{"formula": "clean Ru(0001)", "case": "band of the antisymmetric Ti-Cl stretch of Cl bonded to Ru and Ti (one mode per cell) at the reacting site before the step TiCl3* → TiCl2* + Cl* (earlier: TiCl4 dissociates at its bond to Cl), 1.0 nm² supercell", "xc": "rev-vdW-DF2", "remark": "not checked against measurements", "absolute IR intensity A per cell (E-field perpendicular to the surface) [km/mol]": 0.4}
{"formula": "(0001)-oriented α-Al₂O₃ with a hydroxylated surface (15.3 bridging OH sites/nm²)", "case": "band of the bend of OH bonded to two Al (mixed with the bend of OH bonded to two Al and Ru; the lower in wavenumber of 2 such; one mode per cell) at the reacting site after the step O-H* + Ru(EtCp)2 → O-Ru(EtCp)* + EtCpH, 1.4 nm² supercell", "xc": "rev-vdW-DF2", "remark": "not checked against measurements; the product may have lower forms; less sure, as it couples to atoms that were held", "absolute IR intensity A per cell (E-field perpendicular to the surface) [km/mol]": 4.3}
{"formula": "(1̄11) facet of monoclinic HfO₂ hydroxylated to 2.3 terminal and 2.3 bridging OH sites per nm²", "case": "band of the Hf-O stretch of OH bonded to Ga and Hf (mixed with the Ga-O stretch of OH bonded to Ga and Hf; one mode per cell) at the reacting site after the step O-H* + GaEt3 → O-GaEt2* + C2H6, 1.3 nm² supercell", "xc": "DFT (PBEsol)", "remark": "not checked against measurements; the product may have lower forms; less sure, as it couples to atoms that were held; rough, from few k-points", "IR band intensity per simulation cell (sum over both field directions parallel to the surface) [km/mol]": 23}
{"formula": "otherwise H-passivated Si(001)-(2×1) surface", "case": "band of the antisymmetric stretch of H bonded to B and Si (mixed with the symmetric stretch of H bonded to B and Si; one mode per cell) at the reacting site after the step B2H6(g) → BH3* + BH3(g) (at the two atoms of one dimer (bare Si and bare Ge)), 2.4 nm² supercell", "xc": "r2SCAN+rVV10", "remark": "not checked against measurements; the product may have lower forms", "absolute IR intensity A per cell (E-field perpendicular to the surface) [km/mol]": 3.4}
{"formula": "(101)-oriented alpha-cristobalite SiO₂ with 4.9 Q3 Si-OH surface sites per nm²", "case": "band of the Si-O stretch of OH bonded to Si (mixed with the bend of OH bonded to Si; motion of the slab's own bonds; the higher in wavenumber of 2 such; 4 modes per cell), 1.6 nm² supercell", "xc": "DFT (PBEsol)", "remark": "not checked against measurements", "absolute IR intensity A per cell (E-field perpendicular to the surface) [km/mol]": 50}
{"formula": "InGaZnO₄ (amorphous, surface OH: 6.9 nm⁻²)", "case": "band of the O-H stretch of weakly hydrogen-bonded OH bonded to two Zn (one mode per cell) at the reacting site before the step O-H* + O-MoO2Cl* → (O)2MoO2* + HCl (earlier: MoO2Cl2 binds at O-H and loses Cl as HCl), 1.2 nm² supercell", "xc": "DFT (PBEsol)", "remark": "not checked against measurements; one small patch, and a learned potential made the glass", "absolute IR intensity A per cell (E-field perpendicular to the surface) [km/mol]": 33}
{"formula": "clean Rh(111)", "case": "band of the bend of CH bonded to two C and Rh (mixed with the C-C stretch of CH bonded to two C and Rh; the 4th highest in wavenumber of 6 such; one mode per cell) at the reacting site after the step RuCp2 → Ru(C5H5)* + C5H5*, 1.0 nm² supercell", "xc": "DFT (PBEsol)", "remark": "not checked against measurements; the product may have lower forms", "absolute IR intensity A per cell (E-field perpendicular to the surface) [km/mol]": 0.0}
{"formula": "β-Si₃N₄(0001) with surface densities of 6.0 nm⁻² for NH₂ and 6.0 nm⁻² for NH", "case": "band of the N-H stretch of hydrogen-bonded NH2 bonded to Hf and Si (the lower in wavenumber of 2 such; one mode per cell) at the reacting site after the step N-HfCl(NH2)2* + NH3 → N-Hf(NH2)3* + HCl (earlier: HfCl4 binds at N-H and loses Cl as HCl, then NH3 replaces the grafted group's Cl with NH2, releasing HCl (twice)), 1.5 nm² supercell", "xc": "rev-vdW-DF2", "remark": "not checked against measurements; the product may have lower forms", "absolute IR intensity A per cell (E-field perpendicular to the surface) [km/mol]": 17}
{"formula": "Mo(110)-(2×1)-O with O in threefold hollows at half-monolayer coverage", "case": "band of the rock of NH2 bonded to two Mo (mixed with the twist of NH2 bonded to two Mo; the higher in wavenumber of 2 such; one mode per cell) at the reacting site after the step NH3 → NH2* + H* (NH3 dissociates at a bond to H), 1.1 nm² supercell", "xc": "rev-vdW-DF2", "remark": "not checked against measurements; the product may have lower forms", "absolute IR intensity A per cell (E-field perpendicular to the surface) [km/mol]": 0.0}
{"formula": "In₀.₅Ga₀.₅P(001)-(2×2) surface covered by H", "case": "band of the P-P stretch of PH2 bonded to P (one mode per cell) at the reacting site after the step PH3(g) + H* → PH2* + H2(g) (at a surface P atom; with one H on each dimer), 1.3 nm² supercell", "xc": "rev-vdW-DF2", "remark": "not checked against measurements; the product may have lower forms", "absolute IR intensity A per cell (E-field perpendicular to the surface) [km/mol]": 0.1}